Computed values

beta′-molybdic oxide, temperature: 900, bands: hse06, carriers: electrons, doping: 19; strained cells' stresses (r²SCAN); longitudinal modulus, as AMSET was given it: 90 GPa
InSb₃O₆ (111) surface (space group Ia-3); r²SCAN+rVV10 (remark: perhaps lowered by a distortion); surface energy: 0.13 J/m2
KFeS2 (space group P21/c); r2SCAN; formation energy: -1.03 eV/atom
NaLuMg₆S₈ (space group Immm); HSE06; volume: 18.4 Å³/atom
Sc₁₁TiO₁₆ (space group I4/mmm); r2SCAN; formation energy: -3.43 eV/atom
BeSnP₂ (space group P-4m2), temperature: 300; r2SCAN; lattice thermal conductivity in its best direction at 300 K by the Boltzmann equation in r2SCAN: 51.32 W/(m K); mean lattice thermal conductivity with one isotope of each element at 300 K by the Boltzmann equation in r2SCAN: 52.52 W/(m K); share of the heat-carrying phonons' scattering that is by four-phonon collisions at 300 K by the Boltzmann equation in r2SCAN: 5.7 %; free path beyond which half of the heat is carried at 300 K by the Boltzmann equation in r2SCAN: 172.4 nm; lattice thermal conductivity along a at 300 K by the Boltzmann equation in r2SCAN: 51.32 W/(m K); lattice thermal conductivity along b at 300 K by the Boltzmann equation in r2SCAN: 51.32 W/(m K)
Mg4P6ON12 (space group I-43m); first-order quasi-harmonic phonons in HSE06 (with r²SCAN's k-mesh correction); highest thermal expansion in any direction at 300 K by HSE06: 3.3 10⁻⁶/K; size of the thermal expansion along the axis that changes most at 300 K by HSE06: 3.3 10⁻⁶/K
A15 Ta₃Ge; Meep, on r²SCAN; contrast of the mask's dense lines: 93.7 %; mask's difference in best focus between two pitches: 6.4 nm
Th₂Si (space group I4/mcm); r2SCAN; formation energy: -0.55 eV/atom
Ti3WO (space group P4/mmm); r2SCAN (remark: the magnetic order is undecided); magnetic moment: 0.00 μB/atom
TlBiTi2O6 (space group R3m), (01-12) surface; r2SCAN; surface energy: 0.51 J/m2
Li₂MgSe₂ (space group P4₂/nmc); DD-RSH-CAM with spin-orbit coupling; calculated excess of the least direct gap over the band gap by DD-RSH-CAM: 0.00 eV